Computed values

| crystal | system | theory | remark | result |
|---|---|---|---|---|
| vacuum-separated Hf0.5Zr0.5O2 (010) slab containing 6 cation layers and constructed from the monoclinic structure (space group P21/c) | 27 Å² in-plane cell with alternate Hf and Zr layers, 1 O replaced by 1 × 2 Cl at each of the two surfaces | r2SCAN+rVV10 | not checked against measurements; the k-mesh can miss a band edge | depth of the bulk conduction band minimum below the higher of the two surface vacuum levels 4.30 eV; EA (bulk band edge, lower-vacuum-level surface) 3.89 eV |
| vacuum-separated HfO2 (-111) slab containing 3 cation layers and constructed from the monoclinic structure (space group P21/c) | 4 O per face in a 44 Å² surface unit cell, each replaced with 2 F | HSE06 on r2SCAN+rVV10 geometries | not checked against measurements; the k-mesh can miss a band edge | mean electron affinity χ of the two faces, referenced to the bulk conduction band minimum 5.10 eV |
| substrate-free brookite-type TiO2 film ((001) orientation, 6 cation layers) | top and bottom surfaces each with 5 H2O added per 50 Å², Miller indices of the 9.2 × 5.4 × 5.1 Å cell | one-shot HSE06 on r2SCAN+rVV10 orbitals and geometries | not checked against measurements; some molecules are loosely bound and turn easily; sensitive to the arrangement of H; one-shot gaps come out too wide in this compound; the k-mesh can miss a band edge | electron affinity of the surface with the higher vacuum level 3.15 eV; χ (surface with lower E_vac) 2.41 eV; calculated VBM–CBM gap (counting any surface states) 4.3 eV |
| freestanding (001)-oriented ZrO2 thin film 4 cation layers thick, cut from the ferroelectric orthorhombic Pca2_1 phase | P along c, adsorption of 1 OH⁻ on the P+ surface and 1 H⁺ on the P− surface per 27 Å² | r2SCAN+rVV10 | not checked against measurements; sensitive to the arrangement of H; the k-mesh can miss a band edge | bulk-referenced electron affinity (positive polarization face) 2.50 eV; bulk-based EA of the negatively polarized surface 2.56 eV |